Calculated properties

At the DFT (r2SCAN) level, NaBiO3 (Pnma) shows a total magnetic moment per atom of 0.00 μ_B/atom. According to DFT (r2SCAN), TbAgOS (P4/nmm) (remark: 4f moments left out) has a total magnetic moment per atom of 0.00 μ_B/atom. According to r2SCAN+rVV10, Sc5Sb4S (I4/mmm) has a total magnetic moment per atom of 0.00 μ_B/atom. At the DFT-PBEsol level, WMn2B4 (Immm) shows a total magnetic moment per atom of 0.48 μ_B/atom.